Computed values

Q: What does DFT-r2SCAN give for CuMg2AlSe4 (space group I-4, no. 82)?
A: The net magnetic moment μ is 0.00 μB/atom.

Q: What does r2SCAN+rVV10 give for AgIn3As2Se2 (space group Fmm2, no. 42)?
A: The net magnetic moment μ is 0.00 μB/atom.

Task: estimate the DFT-r2SCAN result for Cu2SnSeS2 (space group Cc).
Answer: net magnetic moment μ 0.00 μB/atom

Task: estimate the r2SCAN+rVV10 result for Pr2GaAl2Ge (space group Pmm2, no. 25) (remark: 4f moments left out).
Answer: net magnetic moment μ 0.00 μB/atom

Task: estimate the DFT-r2SCAN result for Rb2Pt(CN)4 (space group Imma, no. 74).
Answer: net magnetic moment μ 0.00 μB/atom

Task: estimate the DFT-r2SCAN result for Zr6NiTe2 (space group P-62m, no. 189).
Answer: net magnetic moment μ 0.00 μB/atom

Q: What does DFT-r2SCAN give for Rb2CdO2 (space group Pbcn, no. 60)?
A: The net magnetic moment μ is 0.00 μB/atom.

Task: estimate the r2SCANh result for ZnSnSbAs (space group Cc, no. 9).
Answer: net magnetic moment μ 0.00 μB/atom

Task: estimate the r2SCAN+U result for ordered Ca3Fe2Zr2Sn0.25Si0.75O12 (space group I-4, no. 82).
Answer: net magnetic moment μ 0.00 μB/atom

Q: What does HSE06+D3 give for Na2PtS2 (space group Cmc2_1, no. 36)?
A: The net magnetic moment μ is 0.00 μB/atom.

Task: estimate the DFT-r2SCAN result for ZnPt3O6 (space group Cmmm, no. 65).
Answer: net magnetic moment μ 0.00 μB/atom

Q: What does DFT-r2SCAN give for ErPdGa2 (space group Cmcm) (remark: 4f moments left out)?
A: The net magnetic moment μ is 0.00 μB/atom.

Q: What does DFT-r2SCAN give for CuBe2GaS4 (space group I-4, no. 82)?
A: The net magnetic moment μ is 0.00 μB/atom.

Task: estimate the r2SCANh result for AgAuTeS3 (space group P21/c).
Answer: net magnetic moment μ 0.00 μB/atom

Q: What does DFT-r2SCAN give for Ba8Sr7ZrO4(O2)14 (space group P1, no. 1)?
A: The net magnetic moment μ is 0.00 μB/atom.

Task: estimate the r2SCAN+U result for RbCrF4 (space group C2/c, no. 15).
Answer: net magnetic moment μ 0.00 μB/atom